Computed values

Q: What does r2SCAN+rVV10 give for Ca-substituted polar orthorhombic Hf0.5Zr0.5O2 with Ca on 3.12% of cation sites and 1.56% of the O sites vacant to compensate it ((111) film, ε_xx = ε_yy = +3%, single SQS cell (Zr16Hf15CaO63))?
A: The ECN(O) is 3.3 and the average first-shell bond length of O is 2.149 Å.